Calculated properties

crystal; space group; system; method; remark; result
Mo₃TiN₄; No. 10; -; optB88-vdW; -; density of states within about 0.2 eV of the Fermi level 0.436 states/eV per atom
Pb₂Pd; No. 140; at 1 gigapascals; DFT-PBE; -; density of states within about 0.2 eV of the Fermi level 0.483 states/eV per atom
MoSbI; No. 187; -; rev-vdW-DF2; -; density of states within about 0.2 eV of the Fermi level 1.086 states/eV per atom
purple plague (Al₂Au); -; at 4 gigapascals; DFT-PBE; -; "density of states within about 0.2 eV of the Fermi level 0.289 states/eV per atom; mean Fermi velocity 11.26 10⁵ m/s"
ZrCu; No. 221; -; DFT-PBEsol; -; "density of states within about 0.2 eV of the Fermi level 1.321 states/eV per atom; mean Fermi velocity 3.101 10⁵ m/s; spin polarisation near the Fermi level -3.70 %; largest spin moment on one atom 0.104 μB"
InGaAsBi; No. 8; -; WC; doubtful; density of states within about 0.2 eV of the Fermi level 0.060 states/eV per atom
HgTi₂N₂; No. 99; -; PW91; -; density of states within about 0.2 eV of the Fermi level 0.523 states/eV per atom
LiMg; No. 221; at the lattice parameters of MgAg; DFT-PBE; -; "density of states within about 0.2 eV of the Fermi level 0.397 states/eV per atom; mean Fermi velocity 9.043 10⁵ m/s; shear modulus (Hill average) 20.90 GPa; Young's modulus (Hill average) 52.50 GPa; elastic constant C11 49.75 GPa; elastic constant C12 28.98 GPa"